Relaxed structures from a DFT study of these cases:
- an S vacancy with added NH near the interface of amorphous SiO2 on monolayer MoS2
- an S vacancy near the interface of amorphous SiO2 on monolayer MoS2

They can include metastable forms and reference structures, such as a clean host or a free molecule. Learned potentials proposed many of the starting structures, and made any amorphous part.

A periodic cell (H9Mo16NO86S31Si41, charge -2), relaxed in r2SCAN+rVV10:
184
Lattice="12.6898 0 0 0 10.9897 0 0 0 22.2049" pbc="T T T"
S 2.372 2.77 1.321
S 0.779 0.025 1.478
S 3.967 0.027 1.48
S 7.129 0.02 1.517
S 10.288 0.018 1.507
S 5.545 2.757 1.506
S 8.718 2.776 1.535
S 11.897 2.782 1.534
S 0.789 5.48 1.525
S 3.954 5.487 1.504
S 7.149 5.495 1.544
S 5.546 8.247 1.517
S 8.708 8.246 1.533
S 2.401 8.261 1.473
S 11.834 8.279 1.462
S 10.342 5.488 1.576
Mo 0.75 7.372 2.93
Mo 0.88 1.873 3.008
Mo 3.871 1.888 3.007
Mo 2.369 4.471 3.042
Mo 2.376 10.094 3.025
Mo 11.888 10.089 3.042
Mo 7.124 1.841 3.078
Mo 10.298 1.831 3.068
Mo 5.543 4.578 3.07
Mo 8.729 4.583 3.113
Mo 3.944 7.324 3.051
Mo 7.124 7.333 3.086
Mo 10.32 7.364 3.079
Mo 5.537 10.098 3.059
Mo 8.705 10.085 3.074
Mo 11.966 4.575 3.154
N 2.375 2.725 4.057
S 0.819 0.044 4.586
S 7.111 0.013 4.628
S 3.919 0.061 4.592
S 5.476 2.743 4.615
S 11.95 2.692 4.616
S 3.932 5.458 4.602
S 7.118 5.498 4.645
S 2.318 8.219 4.561
S 11.943 8.234 4.606
S 5.511 8.254 4.61
S 8.713 8.253 4.631
S 10.312 10.98 4.609
S 8.718 2.742 4.65
S 10.335 5.526 4.654
S 0.902 5.175 4.91
H 1.059 4.006 5.648
H 10.942 0.962 6.521
H 4.892 8.963 6.628
H 10.996 6.401 6.722
O 11.021 1.212 7.452
O 4.613 9.372 7.462
O 10.929 3.925 7.705
O 10.992 6.577 7.681
H 10.254 8.252 7.691
O 9.698 9.049 7.731
O 0.605 2.696 7.906
O 7.213 9.847 8.015
Si 11.66 2.532 8.071
Si 5.668 10.06 8.448
O 5.279 0.635 8.65
Si 10.807 5.259 8.612
Si 8.441 9.053 8.718
O 3.105 2.16 8.849
Si 1.548 2.349 9.185
O 7.988 7.555 9.159
O 9.337 5.289 9.305
Si 4.564 1.805 9.474
O 5.525 3.097 9.459
O 6.611 5.389 9.515
O 11.44 2.31 9.696
O 11.992 5.228 9.724
O 0.959 0.945 9.812
Si 8.029 6.103 9.819
O 5.563 9.375 9.917
O 8.78 9.806 10.116
O 1.32 3.523 10.308
Si 5.535 4.473 10.29
O 4.037 5.068 10.286
O 1.665 6.108 10.449
Si 12.166 1.098 10.481
O 11.236 10.769 10.453
Si 0.579 4.921 10.652
O 3.795 7.596 10.704
Si 3.157 6.176 11.05
Si 9.722 10.698 11.028
O 9.118 1.226 11.128
O 4.405 1.483 11.061
Si 4.572 8.928 11.08
O 8.094 6.068 11.447
O 3.454 10.07 11.356
O 5.871 4.337 11.883
O 12.462 1.487 12.036
O 10.552 5.992 12.003
Si 3.758 0.471 12.129
O 9.15 3.659 12.195
O 0.182 5.004 12.248
O 6.994 2.116 12.419
Si 8.619 2.136 12.368
Si 9.145 5.284 12.376
O 5.485 8.727 12.415
O 0.756 10.075 12.529
O 9.746 10.089 12.545
O 2.393 1.129 12.683
O 3.124 5.955 12.671
O 12.537 7.613 12.759
Si 0.861 0.669 12.901
Si 11.893 6.134 12.889
Si 6.076 3.276 13.073
O 4.805 0.091 13.318
Si 0.704 8.771 13.475
O 7.331 10.333 13.546
Si 5.808 9.826 13.564
O 9.092 1.338 13.721
O 4.675 2.769 13.721
O 2.221 8.219 13.713
Si 8.887 10.703 13.783
O 8.892 5.584 13.936
Si 2.8 6.737 14.05
O 6.906 3.881 14.339
O 11.439 5.979 14.443
O 0.485 0.875 14.45
O 4.179 6.845 14.911
O 0.068 9.278 14.895
O 1.645 6.015 14.956
O 5.55 9.132 14.99
Si 9.939 6.037 15.076
Si 4.089 2.838 15.238
O 2.846 3.837 15.25
O 9.405 10.093 15.169
O 9.377 7.481 15.533
Si 0.306 10.73 15.591
O 3.595 1.391 15.751
Si 6.8 3.661 15.944
Si 4.848 7.969 15.862
Si 1.854 4.823 16.044
O 5.226 3.418 16.241
O 9.963 4.996 16.309
Si 9.282 8.917 16.268
O 7.624 2.337 16.416
O 1.672 10.682 16.446
O 11.8 0.241 16.508
O 0.547 3.96 16.509
O 3.685 8.668 16.742
O 7.409 4.908 16.786
O 5.971 7.398 16.9
Si 2.698 0.824 16.974
O 7.881 9.153 17.07
O 10.552 8.954 17.242
O 2.51 5.423 17.404
Si 8.881 4.91 17.517
O 9.636 1.113 17.586
O 1.887 2.02 17.685
Si 8.39 2.094 17.841
Si 11.193 0.845 17.871
Si 0.642 3.049 17.881
O 3.663 0.066 18.017
Si 6.715 8.416 17.955
O 11.987 2.221 18.21
Si 3.88 9.453 18.154
O 8.994 3.523 18.332
O 9.192 6.164 18.45
O 5.476 9.326 18.532
O 0.019 8.528 18.665
Si 11.192 9.102 18.723
H 6.733 0.87 18.795
O 7.394 1.542 18.976
Si 2.143 5.25 18.997
O 11.3 10.705 19.033
O 1.014 4.066 19.079
O 2.752 8.856 19.134
O 7.471 7.849 19.255
O 1.508 6.602 19.583
Si 1.321 8.206 19.605
O 3.515 4.854 19.74
Si 8.93 7.221 19.65
O 10.142 8.323 19.687
H 3.563 4.861 20.702
O 8.849 6.407 21.015
O 0.902 8.803 21.026
H 1.485 8.702 21.799
H 8.933 6.857 21.867

A periodic cell (H9Mo16NO86S31Si41, charge -2), relaxed in r2SCAN+rVV10:
184
Lattice="12.6898 0 0 0 10.9897 0 0 0 22.2049" pbc="T T T"
S 2.306 2.698 1.405
S 5.49 2.698 1.525
S 11.812 2.704 1.526
S 3.898 5.439 1.515
S 7.082 5.439 1.535
S 0.73 5.455 1.501
S 0.714 10.934 1.525
S 3.904 10.943 1.502
S 10.248 10.944 1.54
S 8.648 2.697 1.558
S 10.237 5.441 1.571
S 2.3 8.19 1.571
S 5.478 8.192 1.559
S 8.644 8.194 1.578
S 11.816 8.192 1.565
S 7.066 10.934 1.562
Mo 0.765 1.805 3.027
Mo 3.844 1.794 3.025
Mo 2.292 4.48 3.028
Mo 7.053 1.781 3.103
Mo 10.237 1.77 3.095
Mo 5.501 4.538 3.082
Mo 8.628 4.521 3.115
Mo 11.874 4.544 3.082
Mo 0.706 7.235 3.101
Mo 7.045 7.236 3.109
Mo 3.886 7.252 3.091
Mo 10.244 7.279 3.118
Mo 5.441 10.041 3.097
Mo 11.822 10.038 3.1
Mo 2.333 10.067 3.081
Mo 8.679 10.054 3.114
N 2.308 2.697 4.111
S 0.751 0.007 4.628
S 3.868 0.024 4.637
S 5.417 2.696 4.624
S 11.887 2.7 4.612
S 0.773 5.394 4.649
S 3.86 5.389 4.618
S 10.259 5.431 4.646
S 2.302 8.201 4.632
S 5.46 8.19 4.636
S 8.651 2.686 4.657
S 7.057 5.429 4.676
S 8.635 8.19 4.654
S 11.841 8.2 4.659
S 7.047 10.941 4.653
S 10.262 10.951 4.658
H 2.296 2.695 5.127
H 10.949 0.96 6.528
H 10.969 6.407 6.693
H 4.917 8.925 6.657
O 11.039 1.222 7.455
O 4.637 9.37 7.474
O 10.997 6.589 7.649
O 10.944 3.94 7.693
H 10.265 8.258 7.666
O 9.722 9.063 7.721
O 0.628 2.711 7.874
O 7.236 9.868 8.012
Si 11.681 2.55 8.055
Si 5.691 10.079 8.446
O 5.289 0.654 8.625
Si 10.824 5.278 8.593
Si 8.466 9.072 8.709
O 3.125 2.19 8.812
Si 1.568 2.377 9.16
O 8.009 7.576 9.156
O 9.359 5.309 9.296
O 5.544 3.113 9.444
Si 4.578 1.825 9.45
O 6.634 5.407 9.501
O 11.473 2.341 9.683
O 12.017 5.266 9.696
O 0.987 0.975 9.797
Si 8.05 6.122 9.811
O 5.596 9.42 9.928
O 8.812 9.829 10.103
O 1.344 3.559 10.275
Si 5.556 4.491 10.273
O 4.058 5.086 10.267
O 1.693 6.142 10.428
O 11.264 10.798 10.447
Si 12.195 1.127 10.469
Si 0.603 4.957 10.625
O 3.84 7.614 10.687
O 4.402 1.503 11.035
Si 3.185 6.201 11.031
Si 9.748 10.723 11.018
O 9.143 1.251 11.118
Si 4.601 8.952 11.08
O 8.112 6.085 11.439
O 3.472 10.083 11.357
O 5.891 4.357 11.866
O 12.492 1.52 12.023
O 10.572 6.011 11.987
Si 3.776 0.492 12.117
O 9.173 3.681 12.191
O 0.206 5.033 12.221
O 7.016 2.138 12.408
Si 8.642 2.157 12.359
Si 9.167 5.306 12.369
O 5.507 8.748 12.42
O 0.772 10.101 12.516
O 9.765 10.113 12.534
O 2.416 1.147 12.687
O 3.148 5.978 12.652
O 12.552 7.639 12.737
Si 0.88 0.693 12.894
Si 11.915 6.157 12.869
Si 6.101 3.302 13.06
O 4.839 0.126 13.294
Si 0.721 8.793 13.458
Si 5.826 9.854 13.564
O 7.354 10.345 13.562
O 9.112 1.359 13.712
O 4.702 2.796 13.71
O 2.236 8.238 13.695
Si 8.912 10.724 13.778
O 8.92 5.612 13.93
Si 2.82 6.758 14.031
O 6.932 3.915 14.321
O 0.485 0.897 14.439
O 11.467 6.001 14.425
O 1.668 6.029 14.935
O 4.197 6.87 14.894
O 0.085 9.295 14.879
O 5.534 9.177 14.993
Si 9.97 6.064 15.067
Si 4.12 2.866 15.228
O 2.86 3.843 15.232
O 9.447 10.119 15.161
O 9.412 7.51 15.524
Si 0.336 10.744 15.577
O 3.651 1.415 15.752
Si 6.826 3.701 15.928
Si 4.856 7.992 15.855
Si 1.876 4.839 16.024
O 5.251 3.471 16.224
O 9.998 5.029 16.305
Si 9.311 8.944 16.26
O 7.642 2.371 16.397
O 1.726 10.692 16.392
O 11.855 0.245 16.528
O 0.568 3.982 16.498
O 7.445 4.942 16.772
O 3.691 8.661 16.756
O 5.995 7.423 16.876
Si 2.732 0.836 16.951
O 7.9 9.182 17.048
O 10.57 8.979 17.248
O 2.542 5.436 17.38
O 9.669 1.146 17.538
Si 8.913 4.937 17.51
O 1.899 2.022 17.653
Si 8.419 2.117 17.814
Si 11.216 0.872 17.865
Si 0.669 3.064 17.864
Si 6.736 8.44 17.933
O 3.678 0.075 18.009
O 12.009 2.248 18.206
Si 3.894 9.463 18.157
O 9.02 3.544 18.316
O 9.225 6.178 18.461
O 5.496 9.342 18.519
O 0.039 8.585 18.683
Si 11.204 9.137 18.731
H 6.794 0.858 18.78
O 7.432 1.554 18.952
Si 2.173 5.273 18.972
O 11.292 10.742 19.04
O 1.062 4.073 19.063
O 7.495 7.873 19.23
O 2.77 8.88 19.152
O 1.512 6.618 19.543
Si 8.947 7.246 19.65
Si 1.338 8.223 19.614
O 3.549 4.906 19.724
O 10.16 8.347 19.692
H 3.599 4.936 20.685
O 8.843 6.453 21.024
O 0.926 8.771 21.056
H 1.477 8.61 21.841
H 8.86 6.922 21.872

A periodic cell (H9Mo16NO86S31Si41, charge -1, net moment 1 μB), relaxed in r2SCAN+rVV10:
184
Lattice="12.6898 0 0 0 10.9897 0 0 0 22.2049" pbc="T T T"
S 2.343 2.86 1.365
S 0.748 0.102 1.484
S 3.931 0.105 1.478
S 7.1 0.11 1.512
S 10.275 0.105 1.518
S 5.529 2.852 1.48
S 8.693 2.853 1.516
S 11.854 2.856 1.479
S 0.76 5.616 1.481
S 3.933 5.604 1.479
S 7.116 5.6 1.509
S 10.284 5.608 1.524
S 2.35 8.344 1.533
S 5.518 8.351 1.515
S 8.697 8.361 1.52
S 11.856 8.354 1.527
Mo 0.803 1.964 2.988
Mo 3.886 1.966 2.986
Mo 2.344 4.638 2.993
Mo 5.508 4.679 3.038
Mo 11.882 4.685 3.042
Mo 2.344 10.202 3.046
Mo 7.092 1.941 3.062
Mo 10.287 1.943 3.06
Mo 8.696 4.68 3.071
Mo 0.757 7.422 3.067
Mo 3.928 7.411 3.058
Mo 7.111 7.431 3.06
Mo 10.279 7.442 3.075
Mo 5.501 10.199 3.057
Mo 8.678 10.183 3.07
Mo 11.872 10.192 3.07
N 2.346 2.856 4.077
S 7.084 0.116 4.619
S 10.269 0.108 4.603
S 0.789 0.168 4.594
S 3.9 0.174 4.584
S 8.692 2.848 4.62
S 5.455 2.852 4.586
S 11.931 2.86 4.572
S 3.9 5.547 4.588
S 0.797 5.554 4.595
S 7.092 5.592 4.606
S 10.3 5.595 4.611
S 5.512 8.344 4.591
S 8.682 8.349 4.624
S 2.349 8.358 4.606
S 11.875 8.355 4.629
H 2.337 2.852 5.095
H 4.945 8.984 6.63
H 11.032 6.384 6.784
H 10.566 0.864 7.005
O 11.442 1.227 7.166
O 4.653 9.55 7.359
O 10.969 3.877 7.693
O 11.038 6.536 7.743
H 10.338 8.336 7.746
O 9.745 9.104 7.762
O 0.712 2.74 7.947
Si 11.776 2.522 8.045
O 7.251 9.819 8.029
Si 5.704 10.059 8.456
Si 10.834 5.192 8.641
Si 8.476 9.033 8.746
O 5.364 0.624 8.765
O 3.162 2.122 8.906
O 8.079 7.512 9.132
Si 1.606 2.317 9.242
O 9.35 5.212 9.3
O 5.562 3.108 9.485
O 6.628 5.402 9.522
Si 4.623 1.804 9.55
O 11.451 2.221 9.634
O 0.982 0.896 9.792
O 12.002 5.115 9.763
Si 8.068 6.069 9.819
O 5.55 9.242 9.847
O 8.783 9.769 10.158
Si 5.56 4.489 10.313
O 4.066 5.089 10.29
O 1.347 3.45 10.395
O 11.242 10.713 10.44
Si 12.186 1.035 10.458
O 1.659 6.043 10.463
Si 0.59 4.852 10.707
O 3.709 7.612 10.735
O 9.148 1.193 11.146
O 4.456 1.528 11.141
Si 3.147 6.159 11.067
Si 4.564 8.912 11.057
Si 9.742 10.661 11.062
O 3.508 10.116 11.302
O 8.134 6.042 11.443
O 5.89 4.342 11.904
O 12.471 1.439 12.01
O 10.581 5.966 12.018
Si 3.785 0.474 12.158
O 9.183 3.63 12.198
O 0.194 4.959 12.298
O 7.014 2.11 12.417
Si 8.639 2.112 12.381
Si 9.174 5.254 12.383
O 5.49 8.715 12.381
O 0.781 10.043 12.526
O 9.779 10.065 12.579
O 2.401 1.11 12.687
O 3.132 5.921 12.683
O 12.566 7.578 12.769
Si 0.87 0.638 12.896
Si 11.911 6.108 12.92
Si 6.09 3.261 13.08
O 4.8 0.046 13.355
Si 0.727 8.743 13.481
O 7.338 10.308 13.518
Si 5.821 9.786 13.556
O 9.095 1.312 13.738
O 4.689 2.745 13.726
O 2.245 8.196 13.723
Si 8.888 10.678 13.8
O 8.902 5.549 13.939
Si 2.804 6.706 14.059
O 0.477 0.849 14.441
O 6.913 3.855 14.355
O 11.439 5.974 14.47
O 1.629 5.988 14.944
O 4.174 6.802 14.934
O 0.081 9.253 14.895
O 5.598 9.056 14.97
Si 9.933 6.014 15.089
Si 4.09 2.815 15.237
O 2.853 3.821 15.246
O 9.368 10.066 15.198
O 9.344 7.45 15.54
Si 0.293 10.71 15.586
O 3.58 1.369 15.739
Si 4.857 7.935 15.864
Si 6.801 3.63 15.957
Si 1.838 4.793 16.028
O 5.227 3.379 16.255
O 9.956 4.975 16.325
Si 9.265 8.879 16.286
O 7.637 2.314 16.431
O 11.766 0.206 16.486
O 0.538 3.916 16.49
O 1.644 10.683 16.469
O 3.702 8.679 16.721
O 7.398 4.879 16.808
O 5.955 7.364 16.929
Si 2.693 0.812 16.972
O 7.881 9.109 17.122
O 10.55 8.903 17.243
O 2.477 5.401 17.392
Si 8.874 4.889 17.529
O 9.625 1.074 17.628
O 1.913 2.022 17.701
Si 11.188 0.797 17.868
Si 8.392 2.074 17.862
Si 0.633 3.018 17.866
O 3.666 0.06 18.014
Si 6.697 8.379 17.983
Si 3.88 9.447 18.143
O 11.995 2.167 18.203
O 8.991 3.506 18.355
O 9.173 6.144 18.468
O 5.469 9.307 18.55
O 0.012 8.46 18.673
Si 11.191 9.047 18.721
H 6.835 0.766 18.855
O 7.369 1.552 18.995
Si 2.13 5.211 18.988
O 11.313 10.651 19.025
O 0.99 4.039 19.069
O 2.743 8.852 19.115
O 7.431 7.8 19.298
O 1.566 6.577 19.596
Si 1.332 8.174 19.596
Si 8.908 7.201 19.669
O 10.139 8.274 19.694
H 3.806 3.945 19.799
O 3.455 4.837 19.828
O 0.913 8.766 21.025
O 8.884 6.504 21.106
H 8.073 6.185 21.518
H 1.51 8.674 21.784

A periodic cell (H9Mo16NO86S31Si41), relaxed in r2SCAN+rVV10:
184
Lattice="12.6898 0 0 0 10.9897 0 0 0 22.2049" pbc="T T T"
S 2.347 2.754 1.407
S 7.104 0 1.548
S 5.531 2.745 1.517
S 8.695 2.74 1.545
S 11.858 2.746 1.511
S 0.764 5.508 1.516
S 3.935 5.499 1.519
S 7.113 5.495 1.54
S 10.28 5.501 1.54
S 0.753 10.985 1.521
S 3.935 10.988 1.518
S 10.278 10.983 1.546
S 2.358 8.237 1.567
S 5.52 8.245 1.55
S 11.862 8.242 1.556
S 8.698 8.254 1.554
Mo 0.805 1.858 3.03
Mo 3.891 1.861 3.029
Mo 2.348 4.532 3.037
Mo 7.097 1.833 3.099
Mo 10.292 1.83 3.095
Mo 5.513 4.573 3.079
Mo 8.699 4.573 3.097
Mo 11.875 4.58 3.072
Mo 0.766 7.317 3.102
Mo 3.933 7.309 3.1
Mo 7.113 7.326 3.098
Mo 10.28 7.327 3.108
Mo 2.348 10.091 3.088
Mo 5.507 10.09 3.099
Mo 8.688 10.075 3.109
Mo 11.874 10.082 3.103
N 2.346 2.748 4.127
S 10.278 -0.001 4.647
S 0.786 0.06 4.637
S 3.903 0.068 4.628
S 5.463 2.745 4.63
S 11.927 2.756 4.608
S 0.789 5.447 4.635
S 3.904 5.442 4.634
S 7.1 5.484 4.646
S 10.291 5.482 4.646
S 5.518 8.236 4.641
S 7.092 0.008 4.662
S 8.699 2.742 4.657
S 8.689 8.238 4.665
S 11.876 8.242 4.664
S 2.351 8.251 4.653
H 2.337 2.745 5.145
H 4.866 8.841 6.813
O 11.19 1.353 7.131
H 11.817 6.697 7.209
O 4.628 9.603 7.352
H 10.803 0.555 7.507
O 11.008 3.964 7.668
H 10.268 8.379 7.707
O 11.048 6.646 7.788
O 9.733 9.188 7.762
O 0.672 2.737 7.919
Si 11.727 2.565 8.046
O 7.221 9.871 8.01
Si 5.68 10.11 8.463
Si 10.855 5.261 8.638
O 5.328 0.672 8.738
Si 8.448 9.098 8.741
O 3.13 2.149 8.868
O 8.063 7.569 9.097
Si 1.576 2.337 9.221
O 9.357 5.301 9.236
O 5.529 3.16 9.444
Si 4.592 1.857 9.529
O 6.639 5.435 9.486
O 11.421 2.252 9.627
O 0.947 0.921 9.775
O 12.012 5.132 9.761
Si 8.067 6.125 9.789
O 5.546 9.288 9.848
O 8.748 9.83 10.149
Si 5.559 4.537 10.283
O 4.075 5.162 10.256
O 1.336 3.472 10.373
O 1.661 6.068 10.443
O 11.211 10.755 10.42
Si 12.162 1.074 10.464
Si 0.598 4.878 10.711
O 3.682 7.676 10.712
Si 3.148 6.212 11.047
O 9.134 1.244 11.14
O 4.428 1.592 11.118
Si 4.545 8.966 11.056
Si 9.714 10.71 11.062
O 3.497 10.179 11.281
O 8.145 6.092 11.409
O 5.888 4.386 11.871
O 12.451 1.482 12.007
O 10.587 5.994 11.999
Si 3.769 0.535 12.143
O 9.167 3.678 12.186
O 0.201 4.994 12.297
O 6.998 2.156 12.407
Si 8.623 2.161 12.377
Si 9.171 5.302 12.366
O 5.463 8.765 12.382
O 0.766 10.089 12.513
O 9.754 10.109 12.573
O 2.381 1.163 12.673
O 3.138 5.97 12.661
O 12.563 7.617 12.75
Si 0.856 0.681 12.893
Si 11.911 6.146 12.911
Si 6.077 3.315 13.061
O 4.788 0.107 13.334
Si 0.719 8.785 13.465
O 7.319 10.35 13.522
Si 5.796 9.84 13.555
O 9.078 1.358 13.732
O 4.675 2.801 13.704
O 2.241 8.243 13.698
Si 8.868 10.724 13.8
O 8.892 5.611 13.918
Si 2.797 6.753 14.036
O 6.898 3.918 14.334
O 0.461 0.89 14.436
O 11.428 6.02 14.458
O 1.613 6.03 14.905
O 4.159 6.847 14.922
O 0.077 9.289 14.882
O 5.555 9.12 14.97
Si 9.921 6.065 15.074
Si 4.078 2.866 15.217
O 2.833 3.862 15.221
O 9.36 10.114 15.195
O 9.334 7.498 15.535
Si 0.289 10.744 15.578
O 3.58 1.417 15.724
Si 6.785 3.688 15.935
Si 4.832 7.981 15.857
Si 1.816 4.839 15.992
O 5.211 3.44 16.235
O 9.94 5.022 16.308
Si 9.252 8.926 16.28
O 7.621 2.369 16.403
O 1.647 10.721 16.449
O 11.767 0.231 16.49
O 0.52 3.961 16.465
O 3.676 8.704 16.73
O 7.384 4.931 16.796
O 5.941 7.411 16.913
Si 2.689 0.858 16.953
O 7.867 9.156 17.115
O 10.532 8.943 17.248
O 2.457 5.459 17.353
Si 8.861 4.932 17.512
O 9.617 1.128 17.594
O 1.903 2.067 17.677
Si 8.377 2.119 17.829
Si 0.624 3.064 17.841
Si 11.176 0.846 17.854
O 3.658 0.104 18.001
Si 6.681 8.423 17.969
Si 3.864 9.491 18.138
O 11.987 2.214 18.189
O 8.972 3.548 18.339
O 9.167 6.176 18.469
O 5.453 9.346 18.548
O 12.681 8.522 18.701
Si 11.167 9.104 18.724
H 6.79 0.826 18.778
Si 2.12 5.267 18.946
O 7.356 1.581 18.959
O 0.984 4.092 19.04
O 11.28 10.708 19.026
O 2.727 8.911 19.127
O 7.416 7.834 19.282
H 3.955 4.118 19.52
O 1.553 6.621 19.584
Si 1.321 8.218 19.594
Si 8.897 7.247 19.652
O 10.119 8.326 19.703
O 3.459 4.898 19.776
O 8.862 6.571 21.111
O 0.925 8.779 21.052
H 8.076 6.091 21.391
H 1.574 8.698 21.762

A periodic cell (H9Mo16NO86S31Si41), relaxed in r2SCAN+rVV10:
184
Lattice="12.6898 0 0 0 10.9897 0 0 0 22.2049" pbc="T T T"
S 2.426 2.751 1.282
S 0.82 0.01 1.485
S 4.003 0.001 1.472
S 5.596 2.745 1.474
S 8.76 2.745 1.503
S 11.925 2.744 1.47
S 0.841 5.506 1.533
S 4.003 5.493 1.481
S 7.176 5.492 1.503
S 10.34 5.501 1.501
S 5.584 8.241 1.509
S 8.765 8.25 1.521
S 2.422 8.252 1.529
S 11.925 8.252 1.518
S 7.173 10.986 1.502
S 10.339 10.984 1.504
Mo 0.916 1.891 2.977
Mo 3.924 1.876 2.975
Mo 2.458 4.442 3
Mo 5.584 4.57 3.042
Mo 11.901 4.558 3.042
Mo 7.168 1.827 3.053
Mo 10.351 1.825 3.054
Mo 8.761 4.576 3.062
Mo 3.993 7.319 3.061
Mo 7.176 7.322 3.062
Mo 10.351 7.327 3.075
Mo 0.829 7.377 3.082
Mo 2.419 10.103 3.05
Mo 5.58 10.089 3.053
Mo 8.752 10.074 3.068
Mo 11.929 10.091 3.064
N 2.43 2.738 4.02
S 0.864 5.442 4.505
S 7.156 0.008 4.619
S 10.338 0.004 4.608
S 0.856 0.084 4.594
S 3.975 0.083 4.584
S 5.526 2.735 4.587
S 8.759 2.739 4.618
S 11.995 2.734 4.573
S 3.984 5.437 4.595
S 7.163 5.481 4.611
S 10.341 5.484 4.62
S 5.581 8.24 4.603
S 8.752 8.238 4.626
S 2.433 8.278 4.623
S 11.929 8.271 4.641
H 0.755 5.42 5.857
H 4.894 8.908 6.714
O 11.221 1.394 7.109
O 4.605 9.59 7.333
H 10.746 0.634 7.459
H 10.207 8.354 7.643
O 11.019 4.008 7.684
O 9.697 9.174 7.739
O 11.142 6.693 7.933
O 0.669 2.789 7.953
O 7.191 9.854 8.001
Si 11.727 2.597 8.051
H 12.026 7.051 8.066
Si 5.65 10.093 8.451
Si 10.859 5.268 8.698
Si 8.42 9.086 8.728
O 5.31 0.653 8.753
O 3.12 2.141 8.895
O 8.047 7.556 9.095
Si 1.568 2.334 9.238
O 9.335 5.284 9.224
Si 4.584 1.844 9.543
O 5.521 3.147 9.459
O 6.622 5.427 9.5
O 11.395 2.251 9.62
O 0.919 0.912 9.755
O 11.999 5.093 9.829
Si 8.052 6.114 9.792
O 5.507 9.255 9.826
O 8.727 9.825 10.131
Si 5.546 4.524 10.296
O 4.062 5.152 10.272
Si 12.137 1.065 10.449
O 1.331 3.437 10.426
O 11.186 10.747 10.4
O 1.641 6.037 10.47
O 3.641 7.666 10.726
Si 0.593 4.838 10.77
Si 4.519 8.953 11.048
Si 9.691 10.7 11.048
O 9.112 1.235 11.135
O 4.427 1.58 11.134
Si 3.133 6.195 11.068
O 3.481 10.172 11.274
O 8.148 6.083 11.41
O 5.877 4.378 11.885
O 12.429 1.459 11.995
O 10.586 5.973 12.02
Si 3.754 0.522 12.147
O 9.155 3.664 12.188
O 6.984 2.146 12.416
Si 8.607 2.148 12.378
O 0.198 4.969 12.352
Si 9.163 5.287 12.375
O 5.448 8.755 12.367
O 0.75 10.069 12.512
O 9.737 10.094 12.557
O 2.361 1.149 12.664
O 3.126 5.956 12.68
O 12.557 7.597 12.767
Si 0.836 0.664 12.884
Si 11.901 6.129 12.945
Si 6.062 3.303 13.073
O 4.764 0.085 13.343
Si 0.709 8.773 13.476
Si 5.784 9.824 13.546
O 7.303 10.343 13.502
O 9.07 1.34 13.727
O 4.657 2.789 13.71
O 2.232 8.235 13.708
Si 8.854 10.707 13.789
O 8.876 5.596 13.924
Si 2.786 6.745 14.054
O 6.88 3.903 14.347
O 0.444 0.878 14.427
O 11.407 6.017 14.486
O 1.599 6.031 14.925
O 4.15 6.836 14.936
O 0.064 9.282 14.888
O 5.565 9.094 14.959
Si 9.895 6.049 15.09
Si 4.055 2.856 15.222
O 2.817 3.861 15.225
O 9.34 10.09 15.181
O 9.3 7.479 15.55
Si 0.266 10.742 15.578
O 3.547 1.409 15.724
Si 6.762 3.672 15.949
Si 4.831 7.974 15.86
Si 1.802 4.833 16.007
O 5.187 3.422 16.244
O 9.91 4.999 16.316
Si 9.234 8.915 16.281
O 7.598 2.353 16.418
O 11.736 0.235 16.476
O 0.503 3.957 16.472
O 1.615 10.723 16.462
O 3.676 8.718 16.717
O 7.356 4.916 16.809
O 5.931 7.408 16.925
Si 2.664 0.856 16.961
O 7.855 9.158 17.122
O 10.521 8.934 17.238
O 2.444 5.444 17.371
Si 8.833 4.917 17.524
O 9.595 1.116 17.606
O 1.885 2.068 17.688
Si 8.353 2.104 17.845
Si 0.602 3.06 17.849
Si 11.156 0.838 17.852
O 3.638 0.104 18.005
Si 6.671 8.424 17.978
Si 3.855 9.492 18.134
O 11.966 2.206 18.188
O 8.944 3.535 18.354
O 9.144 6.167 18.469
O 5.442 9.351 18.55
O 12.671 8.506 18.689
Si 11.158 9.092 18.714
H 6.77 0.805 18.797
O 7.334 1.563 18.974
Si 2.099 5.254 18.964
O 11.275 10.695 19.016
O 0.955 4.087 19.051
O 2.72 8.896 19.113
O 7.407 7.836 19.291
H 3.89 4.063 19.596
O 1.539 6.615 19.594
Si 1.312 8.213 19.587
Si 8.886 7.24 19.654
O 10.111 8.316 19.695
O 3.428 4.878 19.803
O 0.917 8.796 21.036
O 8.86 6.56 21.11
H 8.077 6.083 21.4
H 1.577 8.748 21.739
